{"formula": "ordered Mg0.25Hg0.25Cd0.5Se", "sg": "I-42m, No. 121", "case": "vacant cadmium site, at the allowed chemical potentials that minimize its formation energy", "xc": "r2SCAN+rVV10 with HSE06 band edges", "remark": "further charges may be stable", "formation energy with Fermi level at valence band top (charge +4) [eV]": 1.77, "formation energy with Fermi level at valence band top (charge +3) [eV]": 1.43, "formation energy with Fermi level at valence band top (charge +2) [eV]": 1.33, "formation energy with Fermi level at valence band top (charge 0) [eV]": 2.22, "formation energy with Fermi level at valence band top (charge -1) [eV]": 2.63, "formation energy with Fermi level at valence band top (charge -2) [eV]": 3.55}
{"formula": "La3Se6Y", "sg": "P21/c, No. 14", "case": "vacant selenium site, at (0.26, 0.68, 0.08), Wyckoff 4e, for the growth condition that minimizes the defect's E_f", "xc": "r2SCAN+rVV10 with HSE06 band edges", "formation energy with Fermi level at valence band top (charge +2) [eV]": -1.35, "formation energy with Fermi level at valence band top (charge +1) [eV]": 0.30, "formation energy with Fermi level at valence band top (charge 0) [eV]": 2.42, "formation energy with Fermi level at valence band top (charge -1) [eV]": 4.74, "formation energy with Fermi level at valence band top (charge -2) [eV]": 7.70}
{"formula": "Cu2InBSe4", "sg": "I-4", "case": "interstitial H, in the growth that favours it most", "xc": "r2SCAN with HSE06 band edges", "formation energy with Fermi level at valence band top (charge +1) [eV]": 1.02, "formation energy with Fermi level at valence band top (charge -1) [eV]": 2.35}
{"formula": "Al2Sb6Sr5", "sg": "Pnma, No. 62", "case": "vacant antimony site, growth environment most conducive to this defect, lattice site 4c (0.5, 0.25, 0.91)", "xc": "r2SCAN+rVV10 with HSE06 band edges", "formation energy with Fermi level at valence band top (charge +2) [eV]": 1.27, "formation energy with Fermi level at valence band top (charge +1) [eV]": 0.76, "formation energy with Fermi level at valence band top (charge -1) [eV]": 3.05}